Nb3P [I-42m], on the lattice of Mo3P
functional: r2SCAN
density of states within about 0.4 eV of the Fermi energy: 0.723 states/eV per atom

SrY₂CoO₅ [Immm, orthorhombic], (001)-layered antiferromagnetic order
functional: PBEsol
density of states within about 0.4 eV of the Fermi energy: 0.174 states/eV per atom
largest local magnetic moment (spin contribution): 1.704 Bohr magnetons
E − E(FM start): -7.26 meV per Co atom

SrZrRu₆Si₄ [P6/mmm, hexagonal]
functional: LDA
density of states within about 0.4 eV of the Fermi energy: 0.834 states/eV per atom

PtNi7Ge2Si6 [Pm], +2.4% biaxial strain in the (010) plane, other dimensions held
functional: RPBE
density of states within about 0.4 eV of the Fermi energy: 0.318 states/eV per atom

Ta₃TiSi₈ [C222, orthorhombic], uniaxially strained by -1.2% along [010]
functional: r2SCAN
density of states within about 0.4 eV of the Fermi energy: 0.276 states/eV per atom
E_strained − E_unstrained: 2.049 meV atom⁻¹
uniaxial stress σ (positive in tension): -4.033 GPa

TaMnB₄ [P6₃mc, hexagonal], spin polarization neglected
functional: r2SCAN
density of states within about 0.4 eV of the Fermi energy: 0.494 states/eV per atom

HfZr₂Ti₃N₆ [C2/m, monoclinic], -1% (001) biaxial strain
functional: PBEsol
density of states within about 0.4 eV of the Fermi energy: 0.408 states/eV per atom
E_strained − E_unstrained: 4.118 meV atom⁻¹
average in-plane normal stress (+ tensile, − compressive): -6.021 GPa

NbWS3Te [Pm], +0.5% biaxial strain in the (001) plane
functional: PBE+D3(BJ)
remark: doubtful
density of states within about 0.4 eV of the Fermi energy: 0.489 states/eV per atom

MoNbN₂ [P321, trigonal]
functional: PBE
density of states within about 0.4 eV of the Fermi energy: 0.562 states/eV per atom

ordered WGe₀.₂₅Si₁.₇₅ [Pm, monoclinic], +0.8% (001) biaxial strain
functional: PBEsol
density of states within about 0.4 eV of the Fermi energy: 0.155 states/eV per atom

TaSnPt2Te8 [P2/m]
functional: PBEsol
density of states within about 0.4 eV of the Fermi energy: 0.561 states/eV per atom

Ru₂CoPdSi₈ [R3m, rhombohedral]
functional: vdW-DF-C09
density of states within about 0.4 eV of the Fermi energy: 0.373 states/eV per atom